DFT results

[optB88-vdW//PBE0-D3(BJ)] the gas-phase reaction Al(N(CH3)2)2(iPr-amd) → Al(N(CH3)2)2 + iPr-amd, iPr-amd: N,N'-diisopropylacetamidinate (remark: not checked against measurements): reaction enthalpy ΔrH at T = 298 K = 470.2 kJ/mol
[GGA-PBEsol] C impurity at the Σ5 (310)[001] symmetric tilt grain boundary in face-centered cubic Rh, one solute atom per 0.91 nm² (remark: only its sign in r2SCAN was checked against measurements): Rice-Wang change in work of separation per solute atom, solute at its most stable site on either fracture surface (negative if embrittling) = -0.59 eV
[PBEsol ΔSCF on HSE06 geometries] amorphous Al2O3 on amorphous InGaZn4O7, O atom (bonded to 2 Al at 1.81 to 1.92 Å and 2 Zn at 1.99 to 2.08 Å; 3.0 Å from the defect's centre; 0.2 Å into the amorphous Al2O3 from the interface) at C on O's site with added H (charge -1; 1.6 Å into the amorphous InGaZn4O7 from the interface) in a stack (remark: atoms' shifts narrowly missed their lab check; one small model of the interface; a lower structure may be missing; includes this model's interface dipole): O 1s core-electron binding energy shift (ΔCEBE), zeroed at the interior average of the amorphous InGaZn₄O₇ film without the defect = 0.02 eV, O 1s initial-state shift with respect to the average binding energy in the interior of the amorphous InGaZn₄O₇ without the defect = -0.75 eV, final-state contribution to the O 1s core-level shift relative to the mean line inside defect-free amorphous InGaZn₄O₇ = 0.77 eV
[HSE06+rVV10 on r2SCAN+rVV10 geometries] single Sb atom on unsupported 1H-phase MoS₂ monolayer with a pore left by removing one Mo and its full shell of six S (remark: the same calculation in r2SCAN+rVV10 missed its lab check; the empty opening is metastable): E_bind at the most favourable binding site, free-atom reference, positive when bound = 7.09 eV, energy at the most stable site relative to an adatom on the pristine sheet = -6.79 eV
[HSE06 on r2SCAN+rVV10 geometries] antiparallel bilayer of BN in Ab Ba stacking, sites lettered from the bottom, anions in capitals (remark: not checked against measurements): E_VBM relative to the top-surface vacuum level, at k = Γ + 0.95(K − Γ) = -6.605 eV, fraction of the VBM state localized on layer 1 from the bottom = 50 %, fraction of the VBM state localized on layer 2 from the bottom = 50 %
[r2SCAN+rVV10] 4L-MoS₂ (AbA CaC AcA CbC), sites lettered from the bottom, anions in capitals (remark: not checked against measurements): vacuum-aligned VBM at Γ (upper-side vacuum) = -5.591 eV, fraction of the VBM state localized on layer 1 from the bottom = 12 %, fraction of the VBM state localized on layer 2 from the bottom = 38 %, fraction of the VBM state localized on layer 3 from the bottom = 38 %, fraction of the VBM state localized on layer 4 from the bottom = 12 %, CBM energy at the K point referenced to the top-surface vacuum level = -4.442 eV
[r2SCAN-D4//ωB97X-D3(BJ)] the gas-phase dissociative electron attachment e⁻ + GeBr2I → GeBr2 + I⁻ (remark: not checked against measurements): minimum energy thermochemically required for the reaction at 0 K = -1.93 eV
[r2SCAN+rVV10] lone Si atom on a substrate-free monolayer of hexagonal BN with one vacant N site, the relaxed defect's two sides differ, and one is called the upper (remark: r2SCAN+rVV10 missed the one such barrier measured; only between two bound sites, not for getting free; leaving the opening costs more): barrier to pass through the sheet from where it lands (from above) = 2.78 eV, barrier to pass through the sheet from where it lands (from below) = 2.78 eV
[transition-state theory on rev-vdW-DF2//r2SCAN+rVV10] bare Cu(111), bis(ethylcyclopentadienyl)ruthenium adsorbed on a full inhibitor layer of hexanethiol (bound by HexSH → C6H13S* + ½ H2; 6.1 per nm²), 1.48 nm² cell, gas at 10 Pa (remark: not checked against measurements; with estimated vibrations): log10 θeq of the intact molecule at 250 °C, neglecting reactions = -11.6
[transition-state theory on r2SCAN+rVV10] phosphosilicate glass with one P to eight Si (modelled as Si32P4O74), one HCl molecule, at one cell's bottleneck, in a ring of 8 Si and 8 O atoms, centred 2.17 Å from the nearest atom of the undisturbed glass, closest contact H to O 2.29 Å (remark: not checked against measurements; the glass is a bond-switching model; may hold only below about 10^5 Pa; for the intact gas, which may also react with the glass; uncertain by an order of magnitude or more; a real film may be far more permeable): log10 of that cell's dilute-gas permeability in mol/(m s Pa) at 25 °C = -34.6
[PW6B95-D3(BJ)//ωB97X-D3(BJ)] gas-phase addition of SiH₂Cl₂ to MoO₂I₂ to form MoO(SiH₂ClO)ClI₂ (remark: not checked against measurements): enthalpy barrier at 298 K with respect to the free reactants on the singlet potential energy surface = 59.0 kJ/mol
[r²SCAN] a regular Ga-O bond near the interface of amorphous Al2O3 on β-Ga2O3(-201), 1.8 Å into the β-Ga2O3 from interface 1, total charge 0, reaction: Ga-O + H2 → Ga-H + H-O (remark: one path at one site in one model; an end point may not be fully relaxed; the products have a lower arrangement; not checked against measurements): barrier height for the reverse reaction = 0.21 eV